Q: What does optB88-vdW on rev-vdW-DF2 geometries give for an ordered monolayer of the phosphonic acid C6H7O3P (R-PO(OH)2 → RPO3H* + H*, R = phenyl, H* on a surface anion) on bare monoclinic HfO2(001) (remark: not checked against measurements; a small difference, which magnifies errors; at one density or more, includes a rearrangement of the surface; at one density or more, protons moved, so the layer isn't quite the equation's product)?
A: The differential reaction energy per molecule from 2.53 to 3.79 molecules/nm² (negative = favorable) is -3.4 eV.